Task: estimate the r2SCAN+U+rVV10 result for CoNiKCl₆ (P312).
Answer: valence-band effective DOS at room temperature 6.4e+20 cm^-3, ΔE to next VB (same spin) 0.00 eV and absolute VBM↑–VBM↓ separation 0.26 eV

Q: What does r²SCAN give for GaAgMg₆ (I4/mmm)?
A: The 400–700 nm absorption cross section per volume of a sphere in water in the small-particle limit is 5.6 μm²/μm³ and the 700–1350 nm absorption cross section per volume of a sphere in water in the small-particle limit is 1.8 μm²/μm³.

Task: estimate the r²SCAN result for Al₇CuLa₂ (P4mm).
Answer: reflectance trough wavelength 480 nm and dip reflectance 57 %

Task: estimate the r²SCAN result for USm₂S₅ (Pnma).
Answer: modulus of rigidity (G) 42.6 GPa, Young modulus 108 GPa, Poisson coefficient 0.27, density 6.50 g/cc, bulk modulus 78.3 GPa and universal anisotropy index A^U 0.09

Q: What does r2SCAN+rVV10 shifted to the HSE06 gap give for ordered SrSe₀.₅S₀.₅ (R3m)?
A: The absorption threshold for vertical transitions at α = 1 μm⁻¹ is 3.73 eV, the theoretical absorption edge offset above E_g is 0.45 eV, the absorption threshold for vertical transitions at α = 10 μm⁻¹ is 3.97 eV, the 589 nm absorption coefficient due to k-conserving transitions is 0.00 per μm and the ideal solar cell efficiency η (thickness L = 0.5 μm, direct absorption) is 0.4 %.

Task: estimate the r²SCAN result for BaRb₂P₂O₇ (R32).
Answer: CBM effective mass 0.53 m0

Q: What does r2SCAN+U give for PdFeLa₂O₆ (C2/m)?
A: The stiffness matrix element C44 is 44.3 GPa, the stiffness matrix element C55 is 75.3 GPa, the stiffness matrix element C66 is 43.0 GPa, the stiffness matrix element C15 is -29.5 GPa, the stiffness matrix element C25 is -24.5 GPa and the stiffness matrix element C35 is -15.8 GPa.

Q: What does r2SCAN shifted to the HSE06 gap with spin–orbit coupling give for PaCu4Ag (F-43m)?
A: The 589 nm absorption coefficient due to k-conserving transitions is 75 per μm and the ideal solar cell efficiency η (thickness L = 0.5 μm, direct absorption) is 7.2 %.